Q: What does DFT-LDA give for Cu5SnSi (copper tin silicide) in P4/mmm (-1% [110] uniaxial strain)?
A: The average DOS within approximately ±0.2 eV of the Fermi level is 0.289 states/eV per atom.

Q: What does DFT-LDA give for CGe2MoWY2 in Cm (+3% [001] uniaxial strain) (remark: doubtful: the average over energy may be far from the value at the Fermi level itself, and can even change the other way)?
A: The average DOS within approximately ±0.2 eV of the Fermi level is 0.286 states/eV per atom.

Task: estimate the r2SCAN+rVV10 result for Hf2VIn in P4/mmm.
Answer: average DOS within approximately ±0.2 eV of the Fermi level 0.971 states/eV per atom and mean carrier speed at the Fermi energy 3.027 10⁵ m/s

Q: What does r2SCAN meta-GGA give for intermetallic RuNiAu5Al in Pmm2 (at the lattice parameters of RuNiCu5Al)?
A: The average DOS within approximately ±0.2 eV of the Fermi level is 0.588 states/eV per atom.

Q: What does GGA-PBEsol give for TaTcIrIn in P42/mmc?
A: The average DOS within approximately ±0.2 eV of the Fermi level is 0.156 states/eV per atom.

Task: estimate the GGA-PBEsol result for NaReF6 in Fm-3m (remark: doubtful: the average over energy may be far from the value at the Fermi level itself, and can even change the other way).
Answer: average DOS within approximately ±0.2 eV of the Fermi level 0.964 states/eV per atom

Q: What does r2SCAN meta-GGA give for As3Fe5Sb in Imm2?
A: The average DOS within approximately ±0.2 eV of the Fermi level is 0.622 states/eV per atom, the electron spin polarization in an energy window around EF is -42.62 % and the highest spin moment of any atom is 2.880 Bohr magnetons.

Task: estimate the r2SCAN meta-GGA result for Ni5GaP in P4/mmm (-1.6% biaxial strain in the (100) plane).
Answer: average DOS within approximately ±0.2 eV of the Fermi level 0.166 states/eV per atom, E_strain 6.045 meV/atom and mean in-plane normal stress in the tension-positive convention -5.570 GPa

Task: estimate the r2SCAN meta-GGA result for intermetallic Cu7Ag2 in P-31m (remark: doubtful).
Answer: average DOS within approximately ±0.2 eV of the Fermi level 0.251 states/eV per atom

Task: estimate the DFT-LDA result for intermetallic VCo3 in Pm-3m (+3% isotropic strain within the (111) plane).
Answer: average DOS within approximately ±0.2 eV of the Fermi level 0.880 states/eV per atom, mean carrier speed at the Fermi energy 2.743 10⁵ m/s, E_strain 35.67 meV/atom and mean in-plane normal stress in the tension-positive convention 17.25 GPa

Task: estimate the DFT-LDA result for Hf4NbC4 in I4/m (-2% biaxial strain in the (001) plane).
Answer: average DOS within approximately ±0.2 eV of the Fermi level 0.457 states/eV per atom

Task: estimate the GGA-PBEsol result for Zn2InSb2 (zinc indium antimonide) in I4/mmm (+2.4% (110) biaxial strain, out-of-plane dimension fixed).
Answer: average DOS within approximately ±0.2 eV of the Fermi level 0.336 states/eV per atom, E_strain 5.767 meV/atom and mean in-plane normal stress in the tension-positive convention 1.517 GPa

Q: What does SOGGA give for a sheet of WReSeS3?
A: The average DOS within approximately ±0.2 eV of the Fermi level is 0.434 states/eV per atom.

Task: estimate the DFT-LDA result for HgCd2SnS4 (mercury cadmium tin sulfide) in Cmmm.
Answer: average DOS within approximately ±0.2 eV of the Fermi level 0.232 states/eV per atom

Task: estimate the DFT-LDA result for Sn5SiC4 in Cm (at 16 GPa).
Answer: average DOS within approximately ±0.2 eV of the Fermi level 0.299 states/eV per atom

Task: estimate the GGA-PBEsol result for intermetallic Fe2Pt3Ni2 in Cm (-3% isotropic strain within the (010) plane).
Answer: average DOS within approximately ±0.2 eV of the Fermi level 1.024 states/eV per atom, electron spin polarization in an energy window around EF -42.54 %, highest spin moment of any atom 2.858 Bohr magnetons, E_strain 31.40 meV/atom and mean in-plane normal stress in the tension-positive convention -12.32 GPa

Q: What does rSCAN give for Sc5As4Te in Immm?
A: The average DOS within approximately ±0.2 eV of the Fermi level is 0.211 states/eV per atom.

Task: estimate the r2SCAN meta-GGA result for intermetallic Fe4IrAl5 in P4/mmm.
Answer: average DOS within approximately ±0.2 eV of the Fermi level 0.805 states/eV per atom, electron spin polarization in an energy window around EF -77.83 % and highest spin moment of any atom 1.055 Bohr magnetons

Q: What does r2SCAN meta-GGA give for intermetallic NbNi2Zn3 in P4/mmm?
A: The average DOS within approximately ±0.2 eV of the Fermi level is 0.490 states/eV per atom.

Task: estimate the r2SCAN meta-GGA result for V2S3 (vanadium sulfide) in R-3c.
Answer: average DOS within approximately ±0.2 eV of the Fermi level 0.508 states/eV per atom

Task: estimate the GGA-PBEsol result for intermetallic Au7Cu in Fmmm.
Answer: average DOS within approximately ±0.2 eV of the Fermi level 0.278 states/eV per atom, G_Hill 23.82 GPa, Hill Young's modulus EH 68.33 GPa, Hill-averaged Poisson ratio 0.434, polycrystalline longitudinal elastic wave velocity vl 3.349 km s⁻¹ and transverse wave speed cT in a polycrystalline solid 1.143 km s⁻¹

Q: What does OFR2 give for intermetallic Nb2In in I4/mmm?
A: The average DOS within approximately ±0.2 eV of the Fermi level is 0.817 states/eV per atom and the mean carrier speed at the Fermi energy is 3.430 10⁵ m/s.

Q: What does r2SCAN meta-GGA give for W2Ru3Ni in Cm (-2.4% biaxial strain in the (100) plane)?
A: The average DOS within approximately ±0.2 eV of the Fermi level is 0.947 states/eV per atom, the E_strain is 17.43 meV/atom and the mean in-plane normal stress in the tension-positive convention is -7.698 GPa.

Task: estimate the DFT-LDA result for TaSi (tantalum silicide) in Cmmm.
Answer: average DOS within approximately ±0.2 eV of the Fermi level 0.419 states/eV per atom and mean carrier speed at the Fermi energy 8.231 10⁵ m/s